Crystal, Space group, Method, Remark, Heat of formation [eV/atom]
ordered Sc₀.₅In₀.₅N, "Pna2₁, no. 33", PET-MAD-S 1.6+D3(BJ) (machine-learned potential), -, -1.07
cadmium scandium oxide (CdSc₂O₄), "Fd-3m, no. 227", LAK, doubtful: it includes the strain energy of another functional's geometry, -3.20